First-principles data

aluminum nitride, substitutional Ge on the Al site paired with substitutional Zr on the Al site (GeAl–ZrAl), charge +1, spin 1/2, about Cs symmetry, nucleus: Al with 4 N at 1.87 to 1.92 Å, 2.94 Å from the atom with the most spin, mean of 2 alike
functional: DD-PBE0 on HSE06 geometries
remark: this charge is never the stable one; the isotropic part lacks core polarization
a_iso(²⁷Al): 7.48 MHz
²⁷Al dipolar hyperfine coupling b (A∥ = a_iso + 2b): -0.49 MHz